First-principles data

palladium (001), 9.8 Å thick by GGA-PBEsol => density of states within about 0.2 eV of the Fermi energy 2.069 states/eV per atom
HfZrTiN3 (Imm2) by GGA-PBEsol => density of states within about 0.2 eV of the Fermi energy 0.383 states/eV per atom
SrPdCdGa2 (P4/nmm), (100) surface, 6.6 Å film by GGA-PBE (remark: doubtful) => density of states within about 0.2 eV of the Fermi energy 0.553 states/eV per atom
3R-tantalum disulphide, free-standing 2D crystal, layer count 1 by revPBE => density of states within about 0.2 eV of the Fermi energy 0.728 states/eV per atom
SnSiTe (P4/nmm) by rVV10 => density of states within about 0.2 eV of the Fermi energy 0.477 states/eV per atom
TiPtSi2 (100) (Pmn2_1), 5.3 Å thick by GGA-PBE => density of states within about 0.2 eV of the Fermi energy 0.960 states/eV per atom
B2 ScAg (Pm-3m), (110) surface, 9.6 Å film by r2SCAN+rVV10 => density of states within about 0.2 eV of the Fermi energy 0.935 states/eV per atom
WMoNi4 (C2/m) by GGA-PBEsol => density of states within about 0.2 eV of the Fermi energy 0.658 states/eV per atom
ZrNiGe2 (100) (Pmn2_1), 7.9 Å thick by GGA-PBEsol => density of states within about 0.2 eV of the Fermi energy 0.536 states/eV per atom
L12 PdPt3 (111), 4.6 Å thick by LDA (VWN) => density of states within about 0.2 eV of the Fermi energy 2.221 states/eV per atom
L10 NiZn (110) (P4/mmm), 7.7 Å thick by GGA-PBEsol => density of states within about 0.2 eV of the Fermi energy 0.540 states/eV per atom
PtPdAuIn (Pmm2) by GGA-PBE => density of states within about 0.2 eV of the Fermi energy 0.288 states/eV per atom, ⟨v_F⟩ 8.303 10⁵ m/s